First-principles data

Crystal, Symmetry, Theory, Result
CaLa2Rh, R3m, r2SCAN meta-GGA, occupation n_5d per La atom 2.1; occupied La 5d band centre relative to EF -1.79 eV; occupation n_4f per La atom 0.2; occupied La 4f band centre relative to EF -2.23 eV; occupation n_4d per Rh atom 8.3; occupied Rh 4d band centre relative to EF -2.86 eV
PtCu5Al6, Immm, r2SCAN meta-GGA, occupation n_5d per Pt atom 9.1; occupied Pt 5d band centre relative to EF -5.17 eV; occupation n_3d per Cu atom 9.7; occupied Cu 3d band centre relative to EF -4.54 eV; occupation n_3p per Al atom 2.5; occupied Al 3p band centre relative to EF -5.02 eV
GdNi, Cmcm, r2SCAN meta-GGA, occupation n_5d per Gd atom 2.2; occupied Gd 5d band centre relative to EF -2.09 eV; occupation n_4f per Gd atom 7.0; occupied Gd 4f band centre relative to EF -5.16 eV; occupation n_3d per Ni atom 8.9; occupied Ni 3d band centre relative to EF -1.88 eV
La2Rh3Si, R-3m, r2SCAN meta-GGA, occupation n_3p per Si atom 2.8; occupied Si 3p band centre relative to EF -3.51 eV
AcRuAsH, P4/nmm, r2SCAN meta-GGA, occupation n_6d per Ac atom 2.0; occupation n_5f per Ac atom 0.4; occupied Ac 5f band centre relative to EF -3.22 eV; occupation n_4d per Ru atom 7.4; occupied Ru 4d band centre relative to EF -2.57 eV; occupation n_4s per As atom 1.4
Y6SbP3Se2, C2/m, r2SCAN meta-GGA, occupation n_4d per Y atom 2.0; occupation n_5s per Sb atom 1.5; occupied Sb 5s band centre relative to EF -9.64 eV; occupation n_5p per Sb atom 3.9; occupied Sb 5p band centre relative to EF -2.63 eV; occupation n_3p per P atom 4.0
USn2S5, C2/c, r2SCAN+rVV10, occupation n_3p per S atom 4.4; centroid of the occupied S 3p PDOS (E_VBM = 0) -2.76 eV
CrMnAs2, Pmma, r2SCAN meta-GGA, occupation n_3d per Cr atom 4.9; occupied Cr 3d band centre relative to EF -2.23 eV; occupation n_3d per Mn atom 5.5; occupied Mn 3d band centre relative to EF -3.52 eV; occupation n_4s per As atom 1.7; occupied As 4s band centre relative to EF -11.40 eV
Cs2Mo3O9(TeO3), P63, r2SCAN meta-GGA, occupation n_5p per Cs atom 6.0; centroid of the occupied Cs 5p PDOS (E_VBM = 0) -5.93 eV; occupation n_4d per Mo atom 3.4; centroid of the occupied Mo 4d PDOS (E_VBM = 0) -3.94 eV; occupation n_5s per Te atom 1.3; centroid of the occupied Te 5s PDOS (E_VBM = 0) -7.32 eV
In2CrF5, P-1, r2SCAN+U, occupation n_5s per In atom 1.6; centroid of the occupied In 5s PDOS (E_VBM = 0) -2.93 eV; occupation n_5p per In atom 0.7; centroid of the occupied In 5p PDOS (E_VBM = 0) -4.36 eV; occupation n_3d per Cr atom 3.9; centroid of the occupied Cr 3d PDOS (E_VBM = 0) -4.37 eV
YCo4Ga, P6/mmm, r2SCAN meta-GGA, occupation n_4d per Y atom 2.3; occupied Y 4d band centre relative to EF -2.66 eV; occupation n_3d per Co atom 7.8; occupied Co 3d band centre relative to EF -2.65 eV; occupation n_4s per Ga atom 1.3; occupied Ga 4s band centre relative to EF -7.32 eV
Ag4Au2Ga, P-1, r2SCAN meta-GGA, occupation n_4p per Ga atom 2.5; occupied Ga 4p band centre relative to EF -3.64 eV
Cs2SrCdSb2, Pmc21, r2SCAN+rVV10, occupation n_5p per Cs atom 5.9; centroid of the occupied Cs 5p PDOS (E_VBM = 0) -10.04 eV; occupation n_4d per Cd atom 10; centroid of the occupied Cd 4d PDOS (E_VBM = 0) -8.69 eV; occupation n_5s per Sb atom 1.8; centroid of the occupied Sb 5s PDOS (E_VBM = 0) -8.21 eV
CdGaBO4, I-4, r2SCAN meta-GGA, occupation n_2p per B atom 1.0; centroid of the occupied B 2p PDOS (E_VBM = 0) -4.80 eV; occupation n_2p per O atom 5.0; centroid of the occupied O 2p PDOS (E_VBM = 0) -2.54 eV
Na3Cr(BO3)(PO4), P21/m, r2SCAN+U, occupation n_3d per Cr atom 4.1; centroid of the occupied Cr 3d PDOS (E_VBM = 0) -1.86 eV; occupation n_2p per B atom 1.1; centroid of the occupied B 2p PDOS (E_VBM = 0) -3.98 eV; occupation n_3p per P atom 1.1; centroid of the occupied P 3p PDOS (E_VBM = 0) -5.92 eV
Zr2TiNi2Pd2As4, Pm, r2SCAN meta-GGA, occupation n_4d per Zr atom 3.1; occupied Zr 4d band centre relative to EF -2.98 eV; occupation n_3d per Ti atom 2.9; occupied Ti 3d band centre relative to EF -2.24 eV; occupation n_3d per Ni atom 8.9; occupied Ni 3d band centre relative to EF -2.15 eV